formula & symmetry & case & theory & result \\
\hline
FeNbS4 & P-6m2 & - & r2SCAN+rVV10 & density of states within about 0.4 eV of the Fermi energy 0.443 states/eV per atom; spin polarization near the Fermi level -17.05 %; highest spin moment of any atom 2.255 μ_B \\
orthorhombic Nb$_2$CuAl & Pmmm, no. 47 & neutral H$_\text{i}$, supercell of 32 atoms & AM05 & density of states within about 0.4 eV of the Fermi energy 0.589 states/eV per atom \\